{"formula": "α-cristobalite SiO₂(101) slab with 4.9 single Si–OH groups per square nanometer of surface", "case": "reaction Si-O-H* + ZrCl4 → Si-O-ZrCl3* + HCl (next cycle's ligand exchange; following O-H* + SiCl4 → O-SiCl3* + HCl and then O-SiCl3* + H2O → O-SiCl2(OH)* + HCl and then O-SiCl2(OH)* + H2O → O-SiCl(OH)2* + HCl and then O-SiCl(OH)2* + H2O → O-Si(OH)3* + HCl; the grafted Si is bonded to one O of the surface), in-plane supercell area of 1.63 nm²", "xc": "transition-state theory on rev-vdW-DF2//r2SCAN+rVV10", "remark": "r2SCAN+rVV10 missed its lab check on barriers", "log10(k/s⁻¹) from the adsorbed state at 100 °C": 4.8, "log10(k/s⁻¹) from the adsorbed state at 200 °C": 6.5, "log10(k/s⁻¹) from the adsorbed state at 300 °C": 7.7, "log10(k/s⁻¹) from the adsorbed state at 400 °C": 8.5}